We ran HSE06 hybrid DFT on Tc₂Ca₂SrBa₃O₁₂ in No. 81 (remark: doubtful: it includes the strain energy of another functional's geometry) and found that its Ba₂CaTcO₆–Sr₂CaTcO₆ mixing energy (I4/m endmembers as reference) is 7.341 meV atom⁻¹.